Computed values

| compound | space group | case | functional | remark | result |
|---|---|---|---|---|---|
| rhombohedral LaOF | R-3m | (0001) surface, 20.1 Å film | HSE06@PBE | - | ionization energy 6.7 eV |
| ordered AlTe0.25Se0.5S0.25 | P3m1, #156 | Bi atom occupying a Se lattice site (site 2 of 2), 1 in 8 | PBE+D3(BJ) | doubtful: the moment doesn't fit the electron count, so bands are partly filled on this k-mesh | calculated widest gap near the Fermi level 0.483 eV; calculated gap between filled and empty levels 0.000 eV |
| (11-20) ordered Ge0.5Si0.5C surface | R3m, #160 | 9.5 Å film, hydrogen-capped | BLYP+D3 | - | electron affinity 2.1 eV |
| Ni3CoSi8 | Cmmm, #65 | neutral interstitial Si, 24-atom cell | DFT (r2SCAN) | - | density of states within about 0.4 eV of the Fermi level 0.260 states/eV per atom |